Computed values

Within PBEsol on HSE06 geometries, a pair made of scandium substituting for aluminum and germanium substituting for aluminum in w-aluminium nitride (charge 0, spin 1/2, about C1 symmetry, nucleus: Al with 4 N at 1.87 to 1.90 Å, 3.17 Å from the atom with the most spin) (remark: this charge is never the stable one) is found to have a ²⁷Al quadrupolar coupling constant of -2.20 MHz and an integrated spin magnetization in the atom's Voronoi volume of 0.011 electrons.
Sodium substituting for aluminum in α-aluminum(III) oxide (charge +1, spin 3/2, about C3 symmetry, nucleus: Al with 6 O at 1.78 to 2.03 Å, 1.96 Å from the atom with the most spin, mean of 3 alike) was studied in HSE06 (remark: the ground state is unsure), where its ²⁷Al quadrupolar coupling constant equals 4.94 MHz, its asymmetry parameter of the electric-field-gradient (EFG) tensor equals 0.79, its integrated spin magnetization in the atom's Voronoi volume equals -0.007 electrons, its PAW-sphere s spin population of the atom equals -0.002 electrons, its atomic p spin population ρp (PAW sphere) equals -0.003 electrons and its integrated d spin density inside the atomic PAW sphere equals -0.001 electrons.